According to PBE, melilite-type Ba2CoSi2O7 (sheared by +4.5% between the [110] and [001] axes) has a net moment of 0.25 μB/atom.